First-principles data

## tetragonal P42/nmc ZrO2 with Er substituting 6.25% of the cation sites and charge-compensating vacancies on 1.56% of the O sites, clamped to the polar phase's (001) plane at -2% biaxial strain, in its own lowest orientation, one quasi-random Zr30Er2O63 cell
HSE06 on r2SCAN+rVV10 geometries results
remark: the same calculation in r2SCAN+rVV10 missed its lab check
energy relative to the polar o-phase (Pca2_1) film: -7.1 meV per formula unit

## amorphous Ga-Zn oxide (Ga:Zn = 5:1), O atom (bonded to 2 Ga and 1 Zn at 1.81 to 2.03 Å), defect-free, quenched sample 6
DFT-r2SCAN results
remark: such values missed their lab check; a learned potential made the glass; the sign means little, as η is near 1
oxygen-17 quadrupolar coupling C_Q: -5.01 MHz
electric-field-gradient (EFG) asymmetry η: 0.90

## amorphous In-Ga oxide (In:Ga = 2:1), O atom (bonded to 4 In at 2.14 to 2.29 Å), defect-free, quenched sample 6
DFT-r2SCAN results
remark: such values missed their lab check; a learned potential made the glass
oxygen-17 quadrupolar coupling C_Q: -3.12 MHz
electric-field-gradient (EFG) asymmetry η: 0.48

## Al(C2H5)2Cl adsorbed on Al/Cu-terminated η2-CuAl(001) (axes b < c < a)
detailed balance with unit sticking on RPBE//rev-vdW-DF2 results
remark: the same calculation in rev-vdW-DF2 missed its lab check on binding energies
log10 k_des (s⁻¹) at 200 °C: 11.1
log10 k_des (s⁻¹) at 300 °C: 12.2
log10 k_des (s⁻¹) at 400 °C: 13.0

## N on O's site near the interface of SiO2 on the polar faces of GaN, 5.8 Å into the amorphous SiO2 from interface 1, the Ga face, (0001), of GaN against SiO2, at a site bonded to 2 Si
DFT-r2SCAN results
remark: one site in one model; one charge is only metastable; the same calculation in HSE06 missed its lab check
+1/0 CTL relative to the GaN VBM: -0.09 eV

## wurtzite AlN (P6_3mc, #186), pair made of O replacing N and Ti replacing Al (O_{N}–Ti_{Al}), in its lowest form at each charge
DFT-r2SCAN results
remark: not checked against measurements
V_rel (q = -1, E_F = VBM): 7.0 Å³
relaxation volume for q = -1, E_F at the CBM: 0.3 Å³
gradient of formation energy against tensile biaxial strain, (001) plane, charge -1, p-type limit (E_F at VBM): -305 meV/%
lowest slope of formation energy vs. tensile strain among defect orientations, uniaxial stress along [100], charge -1, Fermi level at the valence band maximum: -113 meV/%
max. dE_f/dε over orientations (uniaxial stress ∥ [100], tensile ε > 0, q = -1, E_F = E_VBM): -104 meV/%

## cubic ordered In0.25Al0.75As (P-43m, #215), Fe in an interstitial position (Fe_{i}), an ordered alloy, with the pure elements as reservoirs
r2SCAN with HSE06 band edges results
remark: a lower state may be missing; not checked against measurements
defect formation energy E^f for a mid-gap Fermi level: 2.29 eV
defect charge state q (E_F at midgap): 1 e

## α-cristobalite SiO2(101) at a hydroxyl coverage of 4.9 nm⁻² (one OH per silanol Si), reaction O-SiCl3* + H2 → O-SiHCl2* + HCl (co-reactant's ligand exchange; following O-H* + SiCl4 → O-SiCl3* + HCl; the grafted Si is bonded to one O of the surface), 1.63 nm² cell
r2SCAN+rVV10 results
remark: this method missed its lab check on barriers
E_act (adsorbed reactants → TS): 2.20 eV
transition-state energy relative to the separated reactants: 2.13 eV
reverse activation energy relative to the adsorbed products: 1.43 eV
overall E_a (max. rise from any state to a later state, incl. desorption): 2.20 eV

## atomic I adsorbed on Rh(111) precovered with 1.3 hfac per nm², 1.57 nm² cell, hfac: hexafluoroacetylacetonate
RPBE//rev-vdW-DF2 results
remark: the same calculation in rev-vdW-DF2 missed its lab check on clean surfaces; the clean surface's cell may differ in width
ΔE_ads relative to the clean surface (positive = weaker adsorption): 0.01 eV

## β-ZrF4(-111), reaction Zr* + F* + H2(g) → ZrH* + HF(g) at a top Zr atom (originally bonded to 6 F), 1.80 nm² cell
rev-vdW-DF2//r2SCAN+rVV10 results
remark: not checked against measurements
ΔE_rxn for the ligand-uptake step: 2.23 eV

## TiAl3 (I4/mmm), D022 structure, in tension along [001], other stresses relaxed
DFT-r2SCAN results
remark: past the first instability in r2SCAN
transverse strain ε_⊥ orthogonal to [100] and the load under an applied tensile strain of 22.5%: -1.4 %
transverse strain ε_⊥ orthogonal to [100] and the load under an applied tensile strain of 25%: -1.5 %
transverse strain ε_⊥ orthogonal to [100] and the load under an applied tensile strain of 27.5%: -1.5 %
transverse strain ε_⊥ orthogonal to [100] and the load under an applied tensile strain of 30%: -1.5 %
transverse strain ε_⊥ orthogonal to [100] and the load under an applied tensile strain of 32.5%: -1.6 %

## hydroxylated monoclinic HfO2(-111), with 2.3 terminal OH and 2.3 bridging OH per nm², Cl atom (bonded to Si, and to Hf of the surface) of intact adsorbed SiCl2, coverage 0.76 per nm²
r2SCAN ΔSCF on r2SCAN+rVV10 geometries results
remark: not checked against measurements; at best metastable, as a reacted form is lower
ΔBE(Cl 2p3/2) vs. Cl bonded to Si in SiCl2(g): -2.55 eV
initial-state term of ΔE_B(Cl 2p3/2) relative to Cl attached to Si in SiCl2 gas: -1.06 eV
Cl 2p3/2 core-level shift minus its initial-state part, relative to Cl bonded to Si in gas-phase SiCl2: -1.49 eV

## Ga vacancy near the Si3N4 interface on both polar faces of Al0.25Ga0.75N, 0.7 Å into the Al0.25Ga0.75N from interface 1, the metal face, (0001), of Al0.25Ga0.75N against Si3N4, at a site bonded to 4 N
HISS results
remark: one site in one model; includes a wider rearrangement of the stack; the same calculation in HSE06 missed its lab check
+1/-1 CTL relative to the Al0.25Ga0.75N VBM: 2.42 eV

## pristine Ti(0001), ordered monolayer of the thiol C4H10S (R-SH → RS* + ½ H2, R = butyl), 4.49 molecules per nm², 1 per cell
r2SCAN+rVV10 on rev-vdW-DF2 geometries results
remark: this kind of calculation missed its lab check; r2SCAN+rVV10's magnetism here may be an artefact; such changes were mostly too negative; without spin, though the layer may be magnetic
overlayer-induced change in work function ΔW: -2.21 eV

## added oxygen atom in amorphous Ru70Ta30, mean over cells, most stable site half filled in equilibrium with ideal triplet O2 gas
PBEsol on rescaled r2SCAN geometries results
remark: not checked against measurements; the glass itself settled at a site, which makes this unsure; a most stable site has a host atom moved to another place, and a lower one may have been missed; a learned potential made the glass
log10 of the gas pressure in bar at 25 °C: -84.2
log10 of the gas pressure in bar at 100 °C: -65.4
log10 of the gas pressure in bar at 400 °C: -32.3

## Al2O3 on (0001) Al0.25Ga0.75N, interstitial H (charge -1; 4.8 Å into the Al0.25Ga0.75N from the interface at the N face (000-1) of Al0.25Ga0.75N; nearest its centre are H at 0.0 Å, Al at 1.7 Å and Ga at 1.8 Å) in a stack
PBEsol on HSE06 geometries results
remark: atoms' shifts narrowly missed their lab check; one small model of the interface; the glass has partly ordered
defect-induced N 1s core-level binding energy shift (initial-state approximation, single atom at 2.4 Å from the defect centre, lower-valued of 2 groups there): -0.79 eV
initial-state N 1s BE shift due to the defect for the atom with the higher of 2 distinct values 2.4 Å from its center: -0.68 eV
initial-state contribution to the defect-induced Ga 2p binding-energy shift of an atom 2.6 Å from the defect's center: -0.34 eV
defect-induced Ga 2p BE shift without final-state effects (mean of 2 atoms 2.7 Å from the defect center): -0.34 eV
initial-state contribution to the defect-induced Al 2p binding-energy shift of an atom 3.7 Å from the defect's center: -0.46 eV
initial-state contribution to the defect-induced N 1s binding-energy shift of an atom 3.7 Å from the defect's center: -0.35 eV

## Fe at the Cu(111)/TiN(111) coincidence interface with Ti-terminated TiN, substituting on the most compressed Cu site, one solute atom per 0.66 nm², matched at 4:3 surface cells, rotated by 30°, TiN strained by -2.4% and -2.4%
DFT-r2SCAN results
remark: not checked against measurements; an idealized interface, with no sites tried inside the TiN
dopant or impurity segregation energy, bulk Cu substitutional site as zero (negative if trapped): -0.07 eV

## loss of one H atom from adsorbed H2O to the Si/Ti-terminated Ti5Si3(0001) surface, leaving OH* and H*
optB88-vdW//rev-vdW-DF2 results
remark: not checked against measurements; the program warned about an electronic state
reaction energy for separately adsorbed reactants and products: -2.83 eV

## amorphous Si40O70 (SiOₓ, x = 1.75), reaction Si-Si + HCl → Si-Cl + H-Si of one molecule with one Si-Si bond, at one 2.34 Å bond picked as typical, with the attacked Si bonded to 3 O and 1 Si, and the leaving Si to 3 O and 1 Si at angles of 102°, 115° and 120° to the bond, with the molecule beside it, before it reacts
r2SCAN+rVV10 results
remark: the glass is a bond-switching model
internuclear distance r(Si–Si), attacked atom to leaving atom: 2.34 Å
d(Si–Cl) between the attacked atom and the Cl from the molecule: 6.54 Å
Cl(molecule)–H(transferred) distance: 1.28 Å
distance of the transferred hydrogen atom from the leaving silicon atom: 6.86 Å

## a-InGaZnO (In:Ga:Zn = 3:2:1), O atom (bonded to 3 In; to 4 In without the defect; 3.88 Å from the defect) at interstitial H (charge -1; as a hydroxyl; nearest metals In at 2.6 Å, Ga at 2.6 Å, In at 2.6 Å, In at 2.6 Å and Ga at 2.9 Å)
LAK on r2SCAN geometries results
remark: such values missed their lab check; a learned potential made the glass; it may ionize in a larger cell; metals trap two of the electrons, and in HSE06 such forms are almost never as stable as charge +1
oxygen-17 quadrupolar coupling C_Q: 3.38 MHz

## RuCl2(CO)3* → RuCl(CO)3* + Cl* on Ru(0001) precovered with 3.9 Cl/nm², 1.02 nm² cell
harmonic transition-state theory on optB88-vdW//rev-vdW-DF2 results
remark: the same calculation in rev-vdW-DF2 missed its lab check on clean surfaces' barriers; any barrier to entering the layer is left out; may be too fast, as any rise to the separated fragments isn't counted
common logarithm of the reaction probability per surface collision from the gas phase at 300 °C, layer blocking not included: 0.0

## gas-phase abstraction Si(CH3)3(N(CH3)2) + Br → Si(CH3)3(N(CH2)(CH3)) + HBr
PW6B95-D3(BJ)//ωB97X-D3(BJ) results
Δ_rH(298 K): 10.0 kJ/mol

## a single Ag adatom on bare WC(0001), ending in W
transition-state theory on RPBE with r2SCAN+rVV10's prefactor results
remark: the same calculation in r2SCAN+rVV10 missed its lab check on barriers; only a scale, as the barrier is under 3 kT
hopping rate per path in the easiest direction at 250 °C: 1.2e+11 s⁻¹
hopping rate per path in the easiest direction at 400 °C: 2.1e+11 s⁻¹

## the reaction AlHI2* → AlI2* + H* on Al/Cu-terminated θ-CuAl2(101)
harmonic transition-state theory on RPBE//rev-vdW-DF2 results
log10 k_f(200 °C) in s⁻¹: 11.0
log10 k_f(300 °C) in s⁻¹: 11.3
log10 k_f(400 °C) in s⁻¹: 11.5
log₁₀(k_−1/s⁻¹), reverse step, per site with θ = 1 for each reacting adsorbate, T = 300 °C: 9.5
log10 of the reactive sticking coefficient at 300 °C: 0.0

## hydrogen-terminated silicon (100)-(2×1) with one hydrogen atom at each end of every dimer, band of the N-C stretch of CH2 bonded to C and N (mixed with the C-C stretch of CH3 bonded to C; the lower in wavenumber of 2 such; one mode per cell) at the reacting site after the step Si-H* + Hf(NEtMe)4 → Si-Hf(NEtMe)3* + HNEtMe, 1.2 nm² cell
rev-vdW-DF2 results
remark: the product may have lower forms
avg. bond length (stretching bonds): 1.461 Å

## amorphous InGaZnO4, In atom (bonded to 5 O; 3.35 Å from the defect) at an O vacancy holding one H (charge -1; as H on metal; the missing O was bonded to 1 Ga and 3 Zn; nearest metals Zn at 1.6 Å, Zn at 1.8 Å, Ga at 1.9 Å, Zn at 2.0 Å and In at 3.4 Å)
HSE06 on r2SCAN geometries results
remark: such values missed their lab check, which had only other elements; a learned potential made the glass; metals trap two of the electrons, and in HSE06 such forms are almost never as stable as charge +1
C_Q (e²qQ/h) of ¹¹⁵In: -136 MHz

## a free-standing (001) film of 6 cation layers cut from polar orthorhombic (Pca21) HfO2, polar axis c, 1×2 cell, with 2 × (OH⁻ added on the positive face and H⁺ added on the negative face), doped with 1 Ta for Hf and 1 N for O per 52 Å² cell, dopants in the outermost cation layer at the polarization's negative face
one-shot HSE06 on r2SCAN+rVV10 orbitals and geometries results
remark: the same calculation in r2SCAN+rVV10 missed its lab check
Ta segregation energy relative to the central layer of the film, negative for favorable segregation: -1.101 eV per Ta

## zinc-blende GaAs (F-43m), Sb migration by the interstitial mechanism, path: the lowest for long-range travel, charge +1
DFT-r2SCAN results
remark: a rival form or path lies close; this method missed its lab check
activation energy for migration under hydrostatic strain, volume change -1.5%: 0.885 eV
activation energy for migration under hydrostatic strain, volume change +1.5%: 0.928 eV
migration energy at -2% biaxial strain in the (001) plane for the most favorable orientation: 1.117 eV
migration energy at +2% biaxial strain in the (001) plane for the most favorable orientation: 0.940 eV
lowest migration barrier over all orientations with uniaxial stress along [110] giving -1% strain: 0.906 eV
lowest migration barrier over all orientations with uniaxial stress along [110] giving +1% strain: 0.940 eV

## amorphous In-Ga oxide (In:Ga = 1:2), O atom (bonded to 3 In at 2.03 to 2.14 Å), defect-free, quenched sample 7
DFT-r2SCAN results
remark: such values missed their lab check; a learned potential made the glass
oxygen-17 quadrupolar coupling C_Q: 4.60 MHz
electric-field-gradient (EFG) asymmetry η: 0.77

## Si3H8* dissociating into SiH3SiHSiH3* and H* on Ru/Si-terminated RuSi (CsCl type) (110) precovered with 3.1 PF3 per square nanometre, 0.97 nm² cell
harmonic transition-state theory on rev-vdW-DF2 results
remark: this method missed its lab check on clean surfaces' barriers; an adsorbate has partly split; an adsorbed state may be short-lived
log₁₀(k_−1/s⁻¹), reverse step, per site with θ = 1 for each reacting adsorbate, T = 300 °C: 6.6

## single-atom B adsorbate on the Ir(100) facet
RPBE//rev-vdW-DF2 results
remark: the same calculation in rev-vdW-DF2 missed its lab check
E_f (vs. BH3(g), H2(g)): -2.20 eV

## a-GaZnO (Ga:Zn = 1:1), O atom (of a hydroxyl; neighbours Zn at 1.96 Å (which has 5 O), Zn at 2.08 Å (4 O); H at 0.970 Å; 0.97 Å from the defect) at interstitial H (charge -1; as a hydroxyl; nearest metals Ga at 2.5 Å, Zn at 2.6 Å, Zn at 2.8 Å, Zn at 2.8 Å and Ga at 3.1 Å)
LAK on r2SCAN geometries results
remark: such values missed their lab check; a learned potential made the glass; metals trap two of the electrons; includes a lasting rearrangement of the glass; the sign means little, as η is near 1
oxygen-17 quadrupolar coupling C_Q: -6.50 MHz
electric-field-gradient (EFG) asymmetry η: 0.99